Simulation summary

- vacant Al site on the Al–Au-terminated (10-1) surface of the P21/m phase of AuAl, ideally cleaved surface, lowest-energy termination, cell angle β = 92°: r2SCAN (remark: not checked against measurements; a lower path may exist; a lower form of the defect may exist; may depend on the cell's size; this ideal face wouldn't be stable in equilibrium) hop-rate prefactor across [010] (Vineyard, harmonic approximation) 2.9 THz, ν_imag at the saddle point (magnitude), across [010] 1.9 THz
- reaction SiH4* + Cl* → SiH3* + HCl* on Ni/Si-terminated NiSi(010) (axes b < a < c): harmonic transition-state theory on rev-vdW-DF2 (remark: this method missed its lab check on barriers; a pose with a barely broken bond is lower) log10 of the reverse rate constant in s⁻¹ at 300 °C, per site at unit coverages 10.6